| Crystal | Symmetry | Case | Functional | Remark | Result |
|---|---|---|---|---|---|
| trigonal Cs2MoF6 | No. 164 | neutral H_i defect, 27-atom cell, chemical potentials of the pure elements | r2SCAN | - | E_f 0.89 eV |
| Zr2TiSnTe8 | P2/m | - | r2SCAN+D3(BJ) | - | formation energy from the elements -0.74 eV per atom |
| In3GaTe2Se2 | P3m1 | - | SOGGA | - | calculated HOMO-LUMO gap 0.155 eV |
| orthorhombic Fe3B2 | No. 71 | - | PBEsol | - | near-Fermi-level density of states (DOS, window half-width ≈ 0.4 eV) 0.783 states/eV per atom; spin polarisation near the Fermi level -30.79 %; maximum spin magnetic moment on a single atom 1.773 Bohr magnetons |
| RuIr2NiAl4 | P4mm | neutral Ru-on-Ir antisite (14-fold site), 32-atom cell | LDA | - | near-Fermi-level density of states (DOS, window half-width ≈ 0.4 eV) 0.272 states/eV per atom |
| Sr2CaGa2Ge2 | Immm | (010) surface, 11.6 Å film | HSE06 | - | WF 3.41 eV |
| LiSn3BiTe5 | - | (11-20) film, about 9 Å thick (on the ordered crystal's own axes), with Ge for the outermost Sn | PBEsol+D3(BJ) | - | ionization potential 4.51 eV |
| orthorhombic SrScAgTe3 | No. 63 | - | r2SCAN | - | length of lattice vector a 4.349 Å; lattice constant b 14.55 Å; c lattice constant 11.18 Å; density 5.851 g/cm³; ⟨dNN⟩ 2.894 Å; Te–neighbour distance averaged over the 3 closest atoms 2.900 Å |
| tetragonal Pb2FeTaO6 | No. 87 | - | rMS-RPBEl | not the ground state | net magnetic moment μ 0.50 μB/atom |
| (0001)-oriented rhombohedral RhCo4 surface | No. 166 | d_slab = 10.1 Å | r2SCAN | - | near-Fermi-level density of states (DOS, window half-width ≈ 0.2 eV) 0.864 states/eV per atom; spin polarisation near the Fermi level -63.47 %; maximum spin magnetic moment on a single atom 1.919 Bohr magnetons |
| rhombohedral Hg2Zn5S6Te | No. 160 | F_S defect (site 2 of 6), substituted fraction x = 1/18 | r2SCAN | - | length of lattice vector a 3.962 Å; c lattice constant 70.24 Å; change in average atomic volume 0.866 % |
| (0001)-oriented trigonal La2Pd6B surface | No. 164 | d_slab = 15.9 Å | GAM | - | near-Fermi-level density of states (DOS, window half-width ≈ 0.2 eV) 0.393 states/eV per atom |
| rhombohedral NiTeS2 | No. 166 | - | MACE-MPA-0 (machine-learned potential) | without LO-TO splitting | highest-frequency Γ mode without LO–TO splitting 284 cm-1 |
| monoclinic Ga2Al4As5Sb | No. 8 | - | r2SCAN | - | calculated largest spacing between adjacent energy levels near the Fermi level 1.296 eV; calculated HOMO-LUMO gap 1.296 eV |
| rhombohedral Ba2IrCu | No. 160 | neutral Cu_Ir defect, 28-atom cell, chemical potentials of the pure elements | PET-OMat-S (machine-learned potential) | - | E_f 0.17 eV |
| ScAuAg | - | (100) film, about 9 Å thick | mTASK | - | WF 3.13 eV |
| tetragonal La6YS8 | No. 139 | neutral Y_La defect, 30-atom supercell | r2SCAN+D3(BJ)-ATM | - | near-Fermi-level density of states (DOS, window half-width ≈ 0.4 eV) 0.446 states/eV per atom |
| SrCa2Ga2 | P4/mbm | (100) surface, 12.3 Å film | HSE06 | doubtful | near-Fermi-level density of states (DOS, window half-width ≈ 0.2 eV) 0.631 states/eV per atom |
| PtHg | P4/mmm | (110) surface, 8.4 Å film | r2SCAN+rVV10 | - | γ_surf 1.30 J/m² |
| (100)-oriented tetragonal LaNiGe surface | No. 129 | d_slab = 10.5 Å | mBEEF | - | near-Fermi-level density of states (DOS, window half-width ≈ 0.2 eV) 0.804 states/eV per atom |
| (110)-oriented monoclinic LaZnAl surface | No. 12 | d_slab = 11.8 Å | BLYP | - | WF 2.37 eV |
| Rb2TeBr4I2 | I4/m | - | PET-MAD-S 1.6+D3(BJ) (machine-learned potential) | - | Voigt–Reuss–Hill shear modulus 4.82 GPa; aggregate Young's modulus Y (VRH) 12.91 GPa; stiffness matrix element C11 22.37 GPa; stiffness matrix element C12 4.73 GPa; stiffness matrix element C13 10.72 GPa; stiffness matrix element C33 24.66 GPa |
| (100)-oriented tetragonal Zr2TaGe2 surface | No. 127 | d_slab = 3.5 Å | r2SCAN+SOC | - | γ_surf 2.43 J/m² |
| monoclinic Ti2GeO6 | No. 15 | - | LDA | - | electron effective mass m* 1.65 m_e |
| orthorhombic Sc3Se2S | No. 71 | - | r2SCAN+SOC | - | formation energy from the elements -1.93 eV per atom |
| orthorhombic In3Ga2PSb4 | No. 44 | - | WC | - | near-Fermi-level density of states (DOS, window half-width ≈ 0.2 eV) 0.035 states/eV per atom |
| tetragonal RbAuC2 | No. 123 | Sr_Rb defect, substituted fraction x = 1/8 | HSE06 | doubtful: it includes the strain energy of another functional's geometry | ΔE_sub -0.30 eV |
| orthorhombic Sc5Si2Sb | No. 69 | Hf_Sc defect (9-fold site), substituted fraction x = 1/20 | PBEsol | - | ΔE_sub 0.32 eV |
| tetragonal CrRuIr6 | No. 123 | - | PBEsol+DMFT | - | max. long-lived d moment (PM state) 1.062 Bohr magnetons; maximum equal-time d-shell moment 2.314 Bohr magnetons |
| K2NaCoN6O12 | Fm-3 | neutral H interstitial, 44-atom cell | LDA | - | total spin magnetic moment of the cell 1 Bohr magnetons; maximum spin magnetic moment on a single atom 0.421 Bohr magnetons |
| tetragonal In5P2AsSb2 | No. 119 | Pb_In defect (next to 2 P and 2 Sb), substituted fraction x = 1/25 | PET-OMAD-S (machine-learned potential) | - | ΔE_sub 0.98 eV |
| monoclinic HfSe3 | No. 11 | - | r2SCAN+D3(BJ) | - | mean atomic volume 23.6 Å³ per atom |